{"compound": "otherwise H-covered 3C-SiC(001)-2×1", "system": "reaction H(g) + CH3* → CH4(g) (abstraction by a radical) at a surface Si atom, a neighbouring Si bears H, 1.52 nm² cell", "method": "r2SCAN+rVV10", "remark": "the surface has already gained unpaired spins", "zero-point correction to the activation barrier (from the adsorbed state) [eV]": -0.08, "zero-point correction to the adsorption energy before reaction [eV]": 0.15}
{"compound": "H-covered InN(0001)-2×2 with N adatoms", "system": "reaction CH3(g) + H* → CH4(g) (abstraction by a radical) at a surface N adatom, 1.30 nm² cell", "method": "r2SCAN+rVV10", "remark": "an electron probably moves on adsorption; the surface has already gained unpaired spins", "zero-point correction to the activation barrier (from the adsorbed state) [eV]": -0.14, "zero-point correction to the adsorption energy before reaction [eV]": 0.11}
{"compound": "AlN(10-10), with one NH2 on each top Al and one H on each top N", "system": "reaction NH2* + H2O2 → OOH* + NH3 (surface group's replacement), 0.93 nm² cell", "method": "r2SCAN+rVV10", "remark": "other bonds change too", "zero-point correction to the activation barrier (from the adsorbed state) [eV]": 0.04, "zero-point correction to the transition-state energy (relative to the separated reactants) [eV]": 0.11, "zero-point correction to the reaction energy (from the separated reactants to the separated products) [eV]": -0.01}
{"compound": "bare cubic TaN(100), distorted", "system": "reaction HfCl3* → HfCl2* + Cl* (further dissociation; following HfCl4 → HfCl3* + Cl*; the grafted Hf is bonded to one N of the surface), 1.54 nm² cell", "method": "r2SCAN+rVV10", "remark": "its electronic state is in doubt; the ideal slab's distortion is peculiar to this cell", "zero-point correction to the activation barrier [eV]": 0.00, "zero-point correction to the reaction energy [eV]": 0.01}
{"compound": "unpassivated InAs(110) surface", "system": "reaction ZnEt2 → ZnEt* + Et* (dissociative adsorption), 1.57 nm² supercell", "method": "r2SCAN+rVV10", "zero-point correction to the activation barrier (from the adsorbed state) [eV]": 0.00, "zero-point correction to the transition-state energy (relative to the separated reactants) [eV]": -0.02, "zero-point correction to the adsorption energy before reaction [eV]": -0.01, "zero-point correction to the reaction energy (from the separated reactants to the product) [eV]": 0.01}
{"compound": "otherwise clean Ge(001)-2×1", "system": "reaction GeCl3* → GeCl2* + Cl* (decomposition of an adsorbed fragment; the group's Cl moves to a surface Ge atom that is two bonds from its site, and its Ge atom bonds to a surface Ge atom that is two bonds from its site) at the two atoms of one dimer (Ge-GeCl3 and Ge-Cl), 2.56 nm² cell", "method": "r2SCAN+rVV10", "remark": "other bonds change too", "zero-point correction to the activation barrier [eV]": -0.02}
{"compound": "clean monoclinic HfO2 (-111) surface", "system": "reaction H2O → OH* + H* (dissociative adsorption), cell area 1.31 nm²", "method": "r2SCAN+rVV10", "zero-point correction to the activation barrier (from the adsorbed state) [eV]": -0.07, "zero-point correction to the transition-state energy (relative to the separated reactants) [eV]": -0.01, "zero-point correction to the adsorption energy before reaction [eV]": 0.07, "zero-point correction to the reaction energy (from the separated reactants to the product) [eV]": 0.07}
{"compound": "α-cristobalite SiO2(101) bearing 2.4 OSiMe3 groups and 2.4 OH groups per nm²", "system": "reaction O-H* + InMe3 → O-InMe2* + CH4 (first ligand exchange), cell area 1.63 nm²", "method": "r2SCAN+rVV10", "zero-point correction to the activation barrier (from the adsorbed state) [eV]": -0.11, "zero-point correction to the transition-state energy (relative to the separated reactants) [eV]": -0.03, "zero-point correction to the adsorption energy before reaction [eV]": 0.09, "zero-point correction to the reaction energy (from the separated reactants to the separated products) [eV]": 0.08}
{"compound": "clean tungsten (110) surface", "system": "reaction W(CO)5* → W(CO)4* + CO* (further dissociation; following W(CO)6 → W(CO)5* + CO*; the grafted W is bonded to four W of the surface), 1.13 nm² supercell", "method": "r2SCAN+rVV10", "zero-point correction to the activation barrier (from the start of the path) [eV]": 0.00, "zero-point correction to the reaction energy [eV]": 0.01}
{"compound": "(111)-oriented CdF2 surface", "system": "ligand transfer F* + BCl3 → Cl* + BFCl2, which hands Cl to a top Cd atom (originally bonded to 7 F), 1.50 nm² supercell", "method": "r2SCAN+rVV10", "remark": "the saddle may be that of another motion", "zero-point correction to the activation barrier (from the adsorbed state) [eV]": -0.01, "zero-point correction to the transition-state energy (relative to the separated reactants) [eV]": 0.04}
{"compound": "Ru(10-10) with 1.1 Cl/nm² on the terrace", "system": "etch step *RuCl + *Cl → RuCl2(g) (the Ru is an adatom, and takes Cl from the terrace), 0.92 nm² supercell", "method": "r2SCAN+rVV10", "remark": "r2SCAN+rVV10's magnetism here may be an artefact; the saddle may be that of another motion", "zero-point correction to the activation barrier [eV]": -0.01}
{"compound": "fluorinated (0001)-oriented alpha-phase Al2O3, fluorine areal density 15.3×10¹⁴ cm⁻²", "system": "ligand transfer F* + SiBr4 → Br* + SiFBr3, which hands Br to a top Al atom (originally bonded to 3 O and 3 F), 1.37 nm² supercell", "method": "r2SCAN+rVV10", "zero-point correction to the activation barrier (from the adsorbed state) [eV]": -0.02, "zero-point correction to the transition-state energy (relative to the separated reactants) [eV]": -0.01, "zero-point correction to the adsorption energy before reaction [eV]": 0.01}
{"compound": "bare Si(111), with adatoms and rest atoms (2×2)", "system": "etch step CF3I(g) → CF3 (on 1 Si) + I (on 1 Si) (CF3I breaking its C-I bond), 1.54 nm² cell", "method": "r2SCAN+rVV10", "zero-point correction to the activation barrier (from the adsorbed state) [eV]": -0.03, "zero-point correction to the transition-state energy (relative to the separated reactants) [eV]": -0.03, "zero-point correction to the adsorption energy before reaction [eV]": 0, "zero-point correction to the reaction energy (from the separated reactants to the product) [eV]": 0.04}
{"compound": "clean amorphous InGaZnO4 surface", "system": "reaction SiH(NMe2)3 → SiH(NMe2)2* + NMe2* (dissociative adsorption), cell area 1.16 nm²", "method": "r2SCAN+rVV10", "remark": "one patch of a glass that a learned potential made", "zero-point correction to the activation barrier (from the adsorbed state) [eV]": -0.03, "zero-point correction to the transition-state energy (relative to the separated reactants) [eV]": 0.01, "zero-point correction to the reaction energy (from the separated reactants to the product) [eV]": -0.02}
{"compound": "bare GaAs(110)", "system": "etch step *GaCl + Cl2(g) → *GaCl-Cl + Cl (on 1 As), where Cl is shared with Ga (Cl2 splitting its Cl-Cl bond; once the site has reacted with 1 Cl2), 1.35 nm² cell", "method": "r2SCAN+rVV10", "remark": "the molecule first splits at other atoms; the saddle covers only a later part of the step", "zero-point correction to the activation barrier (from the start of the path) [eV]": -0.01, "zero-point correction to the transition-state energy (relative to the separated reactants) [eV]": 0.02}
{"compound": "β-Si3N4(0001) with 6.0 F and 6.0 NH per nm²", "system": "etch step (*N)SiF3 + HF(g) → *NH + SiF4(g) (HF breaking the last Si-N back bond; once the site has reacted with 2 HF), 1.50 nm² cell", "method": "r2SCAN+rVV10", "zero-point correction to the activation barrier (from the adsorbed state) [eV]": -0.06, "zero-point correction to the transition-state energy (relative to the separated reactants) [eV]": 0.00, "zero-point correction to the adsorption energy before reaction [eV]": 0.06, "zero-point correction to the reaction energy (from the separated reactants to the separated products) [eV]": 0.08}